| compound | symmetry | system | theory | remark | result |
|---|---|---|---|---|---|
| InAuLi2 | F-43m, #216 | r²SCAN geometry | LAK + Boltzmann transport with a constant mean free path | not checked against measurements | relative resistivity change in a transverse magnetic field (orbital effect, averaged over three axes, B times mean free path of 100 T nm) 0.42 %; relative resistivity change in a transverse magnetic field (orbital effect, averaged over three axes, B times mean free path of 1000 T nm) 17 %; longitudinal orbital MR (three-axis average, field × mean free path = 100 T nm) 0.32 %; longitudinal orbital MR (three-axis average, field × mean free path = 1000 T nm) 9.6 % |
| a-InGaZnO4 (cooling rate 270 K/ps) | - | O atom (bonded to 2 In and 1 Ga; 3.09 Å from the defect) at an O vacancy (charge 0; the missing O was bonded to 1 In and 2 Ga; nearest metals Ga at 1.4 Å, Ga at 1.5 Å, In at 2.3 Å, In at 3.3 Å and In at 3.7 Å) | r²SCAN | such values missed their lab check; a learned potential made the glass; includes a lasting rearrangement of the glass | C_Q (e²qQ/h) of ¹⁷O 5.30 MHz; asymmetry parameter of the nuclear quadrupole interaction 0.21 |
| cleavage of one H atom from adsorbed CHNH2 to form CNH2* and H* on the Sc/Si termination of ScSi(010) (axes chosen so that c < a < b) | - | - | harmonic transition-state theory on RPBE//rev-vdW-DF2 | the program warned about an electronic state | log₁₀ of the forward rate constant kf (s⁻¹) at 200 °C 3.4; log₁₀ of the forward rate constant kf (s⁻¹) at 300 °C 5.1; log₁₀ of the forward rate constant kf (s⁻¹) at 400 °C 6.3; common logarithm of the rate constant of the back reaction in s⁻¹ per site, at 300 °C and unit coverages 4.8 |
| bare Mo(110) slab | - | F atom (bonded to 3 Mo of the surface) of the adsorbed product of the step WF6 → WF5* + F*, coverage = 0.89/nm2 | r²SCAN ΔSCF on r²SCAN+rVV10 geometries | not checked against measurements; the product may have lower forms | F 1s binding energy plus the adsorbate-free surface's work function minus the 1s binding energy of F bonded to W in gaseous WF6 -4.11 eV; F 1s initial-state shift vs. W-bound F in WF6(g), adsorbate-free surface work function added -0.88 eV; F 1s final-state shift (screening part only) vs. W-bonded F in WF6(g), after adding the adsorbate-free surface work function -3.23 eV |